Q: What does HSE give for Cl substituting for Br in a sheet of ZrS2Br2 (25% Cl)?
A: The length of lattice vector a is 6.744 angstrom, the lattice parameter b is 12.03 angstrom, the out-of-plane distance between the outermost atoms is 3.946 angstrom, the mean distance between the dopant and its 2 nearest neighbours is 2.615 angstrom and the relative variation of the area per atom is -1.716 %.